Computed values

Within r2SCAN+rVV10, the (01-11) face of Sc2O (P-3m1) is found to have a WF of 3.27 eV.
The (113) surface of SmCoGa5 (P4/mmm) (no spin) was studied in r2SCAN, where its WF equals 3.97 eV.